| compound | space group | functional | remark | energy of mixing ΔE_mix (reference states: La4Pb3 and La4Sn3, both in space group I-43d) [meV/atom] |
|---|---|---|---|---|
| tetragonal La8SnPb5 | I-4, no. 82 | SCAN | doubtful: it includes the strain energy of another functional's geometry | 0.094 |